Computed values

compound  symmetry  functional  remark  mixing enthalpy (reference states: C and Ge, both in space group Fd-3m) [meV atom⁻¹]
GeC7  No. 215  TPSS  doubtful: it includes the strain energy of another functional's geometry  730.3